Q: What does r2SCAN give for In$_{3}$Te$_{2}$ (R-3m)?
A: The magnetic moment is 0.00 Bohr magnetons per atom.

Q: What does r2SCAN give for Cu3Au-type TiZn$_{3}$?
A: The bulk modulus B$_{0}$ is 112 GPa.